The reaction Si-O + HF → Si-F + H-O of one molecule with one Si-O bond in OSG (SiCOH) with one methyl group per three Si atoms (modeled as Si30C10O55H30) (in the TS for cleavage of one 1.64 Å bond selected for a low saddle-point energy, between the attacked Si (bonded to 3 O, 1 C) and the leaving O (bonded to 2 Si, bond angle 124°)) was studied in r2SCAN+rVV10 (remark: the glass is a bond-switching model), where its partial charge of the attacked silicon from Bader analysis equals 3.15 e, its net atomic charge of the leaving O from Bader analysis equals -1.56 e, its Bader charge on the F atom of the molecule equals -0.81 e and its net Bader charge on the transferring H equals 0.69 e.
The reaction Si-H + H2O → Si-OH + H2 of one molecule with one Si-H bond in hydrogenated amorphous SiCN with 39 atomic percent hydrogen (simulated as Si36N22C28H54) (at one 1.49 Å bond picked as typical, with the attacked Si bonded to 1 H, 1 N and 2 C, and the leaving H to 1 Si, at the transition state) was studied in r2SCAN+rVV10 (remark: the glass is a bond-switching model), where its partial charge of the attacked silicon from Bader analysis equals 2.88 e, its net atomic charge of the leaving H from Bader analysis equals -0.49 e, its Bader charge on the O atom of the molecule equals -1.29 e and its net Bader charge on the transferring H equals 0.38 e.
Within r2SCAN+rVV10, the reaction Si-N + HF → Si-F + H-N of one molecule with one Si-N bond in Si2N2O in non-crystalline form (at one 1.73 Å bond picked for a low transition state, with the attacked Si bonded to 3 O and 1 N, and the leaving N to 3 Si at angles of 116° and 123° to the bond, in the product) (remark: a learned potential made the glass; the attacked bond doesn't fully break) is found to have a partial charge of the attacked silicon from Bader analysis of 3.24 e, a net atomic charge of the leaving N from Bader analysis of -2.04 e, a Bader charge on the F atom of the molecule of -0.88 e and a net Bader charge on the transferring H of 0.50 e.
Within r2SCAN+rVV10, the reaction Si-C + H2O → Si-OH + H-C of one molecule with one Si-C bond in hydrogenated amorphous SiCN with 21 atomic percent hydrogen (simulated as Si46N32C26H28) (at one 2.08 Å bond picked as typical, with the attacked Si bonded to 1 H, 1 N and 2 C, and the leaving C to 1 H and 3 Si at angles of 93°, 120° and 138° to the bond, before the molecule comes) (remark: the glass is a bond-switching model) is found to have a partial charge of the attacked silicon from Bader analysis of 2.66 e and a net atomic charge of the leaving C from Bader analysis of -1.91 e.
The reaction Si-CH3 + HBr → Si-Br + CH4 of one molecule with one Si-CH3 bond in Si27C18O45H54 supercell representing low-k OSG (SiCOH) with 2 terminal methyls per 3 Si (at the saddle point for one representative bond, initial d(Si–C) = 1.85 Å, attacked Si bound to 3 O + 1 C, leaving C to 3 H + 1 Si, initial angles to the bond at C = 108°, 112°, 113°) was studied in r2SCAN+rVV10 (remark: the glass is a bond-switching model; a higher saddle may lie on the way), where its partial charge of the attacked silicon from Bader analysis equals 3.20 e, its net atomic charge of the leaving C from Bader analysis equals -0.57 e, its Bader charge on the Br atom of the molecule equals -0.78 e and its net Bader charge on the transferring H equals 0.16 e.
The reaction Si-C + H2O → Si-OH + H-C of one molecule with one Si-C bond in amorphous SiBCN with 8 at.% H (Si28B24N54C8H10 model) (at the saddle point for one representative bond, initial d(Si–C) = 1.81 Å, attacked Si bound to 2 N + 2 C, leaving C to 2 B + 2 Si, initial angles to the bond at C = 81°, 104°, 132°) was studied in r2SCAN+rVV10 (remark: the glass is a bond-switching model; other bonds change too; the attacked bond doesn't fully break), where its partial charge of the attacked silicon from Bader analysis equals 2.98 e, its net atomic charge of the leaving C from Bader analysis equals -2.49 e, its Bader charge on the O atom of the molecule equals -1.32 e and its net Bader charge on the transferring H equals 0.36 e.
The reaction Si-O + HF → Si-F + H-O of one molecule with one Si-O bond in amorphous SiOCN with 11 at.% H (Si40O40N18C10H14 model) (pre-reaction complex at one 1.63 Å bond chosen for a low-energy transition state, attacked Si bonded to 4 O, leaving O bonded to 2 Si, Si–O–Si angle 144°) was studied in r2SCAN+rVV10 (remark: the glass is a bond-switching model), where its partial charge of the attacked silicon from Bader analysis equals 3.26 e, its net atomic charge of the leaving O from Bader analysis equals -1.63 e, its Bader charge on the F atom of the molecule equals -0.80 e and its net Bader charge on the transferring H equals 0.76 e.
Within r2SCAN+rVV10, the reaction Si-Si + NH3 → Si-NH2 + H-Si of one molecule with one Si-Si bond in glassy SiO_x at x = 1.5 (Si44O66 structural model) (at one 2.29 Å bond picked as typical, with the attacked Si bonded to 2 O and 2 Si, and the leaving Si to 1 O and 3 Si at angles of 101°, 104° and 110° to the bond, at the transition state) (remark: the glass is a bond-switching model; other bonds change too) is found to have a partial charge of the attacked silicon from Bader analysis of 1.99 e, a net atomic charge of the leaving Si from Bader analysis of 0.95 e, a Bader charge on the N atom of the molecule of -1.43 e and a net Bader charge on the transferring H of -0.70 e.
The reaction Si-O + H2O → Si-OH + H-O of one molecule with one Si-O bond in SiO2 glass of ordinary density modelled by the bond-switching method (transition state for one 1.62 Å Si–O bond chosen for a low TS energy, attacked Si bonded to 4 O, leaving O bonded to 2 Si with a bond angle of 122°) was studied in r2SCAN+rVV10 (remark: the glass is a bond-switching model; the attacked bond doesn't fully break), where its partial charge of the attacked silicon from Bader analysis equals 3.27 e, its net atomic charge of the leaving O from Bader analysis equals -1.56 e, its Bader charge on the O atom of the molecule equals -1.41 e and its net Bader charge on the transferring H equals 0.68 e.
Within r2SCAN+rVV10, the reaction Si-H + HF → Si-F + H2 of one molecule with one Si-H bond in hydrogenated amorphous silicon, with 10% H (modelled as H12Si108) (at one 1.49 Å bond picked as typical, with the attacked Si bonded to 2 H and 2 Si, and the leaving H to 1 Si, with the molecule beside it, before it reacts) (remark: a learned potential made the glass) is found to have a partial charge of the attacked silicon from Bader analysis of 1.34 e, a net atomic charge of the leaving H from Bader analysis of -0.62 e, a Bader charge on the F atom of the molecule of -0.81 e and a net Bader charge on the transferring H of 0.70 e.
Within r2SCAN+rVV10, the reaction Si-H + H2S → Si-SH + H2 of one molecule with one Si-H bond in hydrogenated amorphous silicon nitride (SiN:H) with 20% H (modelled as Si44N62H26) (at one 1.47 Å bond picked for a low transition state, with the attacked Si bonded to 1 H and 3 N, and the leaving H to 1 Si, at the transition state) (remark: the glass is a bond-switching model; other bonds change too) is found to have a partial charge of the attacked silicon from Bader analysis of 2.95 e, a net atomic charge of the leaving H from Bader analysis of -0.34 e, a Bader charge on the S atom of the molecule of -0.51 e and a net Bader charge on the transferring H of 0.14 e.
The reaction Si-C + H2 → Si-H + H-C of one molecule with one Si-C bond in bridged organosilica glass (SiCOH) with 25% CH2 and 75% O bridges (simulated as Si32C16O48H32) (at one 1.86 Å bond picked for a low transition state, with the attacked Si bonded to 1 O and 3 C, and the leaving C to 2 H and 2 Si at angles of 99°, 107° and 132° to the bond, before the molecule comes) was studied in r2SCAN+rVV10 (remark: the glass is a bond-switching model), where its partial charge of the attacked silicon from Bader analysis equals 2.91 e and its net atomic charge of the leaving C from Bader analysis equals -1.47 e.
Within r2SCAN+rVV10, the reaction Si-CH3 + NH3 → Si-NH2 + CH4 of one molecule with one Si-CH3 bond in Si22C22O33H66 model of organosilicate glass (SiCOH) with a methyl-to-silicon ratio of 1 (at one 1.84 Å bond picked for a low product, with the attacked Si bonded to 3 O and 1 C, and the leaving C to 3 H and 1 Si at angles of 110°, 112° and 112° to the bond, at the transition state) (remark: the glass is a bond-switching model) is found to have a partial charge of the attacked silicon from Bader analysis of 3.19 e, a net atomic charge of the leaving C from Bader analysis of -0.54 e, a Bader charge on the N atom of the molecule of -1.54 e and a net Bader charge on the transferring H of 0.45 e.
The reaction Si-CH3 + H2O → Si-OH + CH4 of one molecule with one Si-CH3 bond in hydrogenated amorphous SiC with 42 atomic percent hydrogen (simulated as Si40C44H60) (at one 1.89 Å bond picked as typical, with the attacked Si bonded to 4 C, and the leaving C to 3 H and 1 Si at angles of 104°, 109° and 122° to the bond, with the molecule beside it, before it reacts) was studied in r2SCAN+rVV10 (remark: the glass is a bond-switching model), where its partial charge of the attacked silicon from Bader analysis equals 2.79 e, its net atomic charge of the leaving C from Bader analysis equals -0.70 e, its Bader charge on the O atom of the molecule equals -1.24 e and its net Bader charge on the transferring H equals 0.60 e.
The reaction Si-O + HCl → Si-Cl + H-O of one molecule with one Si-O bond in fluorosilicate glass (SiOF) with 7 atomic percent fluorine (model composition Si36F8O68) (pre-reaction complex at one 1.63 Å bond chosen for a low-energy transition state, attacked Si bonded to 4 O, leaving O bonded to 2 Si, Si–O–Si angle 132°) was studied in r2SCAN+rVV10 (remark: the glass is a bond-switching model), where its partial charge of the attacked silicon from Bader analysis equals 3.28 e, its net atomic charge of the leaving O from Bader analysis equals -1.63 e, its Bader charge on the Cl atom of the molecule equals -0.35 e and its net Bader charge on the transferring H equals 0.36 e.
Within r2SCAN+rVV10, the reaction Si-O + H2O → Si-OH + H-O of one molecule with one Si-O bond in PSG with a 1:8 P:Si atomic ratio (modeled as Si32P4O74) (in the final state of the reaction at Si in 4-fold O coordination, cleaving a typical 1.62 Å bond to O that linked 2 Si at an angle of 148°) (remark: the glass is a bond-switching model) is found to have a partial charge of the attacked silicon from Bader analysis of 3.26 e, a net atomic charge of the leaving O from Bader analysis of -1.46 e, a Bader charge on the O atom of the molecule of -1.49 e and a net Bader charge on the transferring H of 0.66 e.
Within r2SCAN+rVV10, the reaction Si-OH + HF → Si-F + H2O of one molecule with one Si-OH bond in amorphous SiO2 (OH/Si = 1/6, modeled as Si36O75H6) (at one 1.6 Å bond picked for a low product, with the attacked Si bonded to 4 O, and the leaving O to 1 H and 1 Si at an angle of 118° to the bond, before the molecule comes) (remark: the glass is a bond-switching model) is found to have a partial charge of the attacked silicon from Bader analysis of 3.27 e and a net atomic charge of the leaving O from Bader analysis of -1.48 e.
The reaction Si-H + HF → Si-F + H2 of one molecule with one Si-H bond in hydrogenated silicon-rich silicon nitride (SRN, a-SiN:H, H atomic fraction 13%) represented by Si52N56H16 (at one 1.47 Å bond picked as typical, with the attacked Si bonded to 1 H and 3 N, and the leaving H to 1 Si, before the molecule comes) was studied in r2SCAN+rVV10 (remark: the glass is a bond-switching model), where its partial charge of the attacked silicon from Bader analysis equals 3.01 e and its net atomic charge of the leaving H from Bader analysis equals -0.67 e.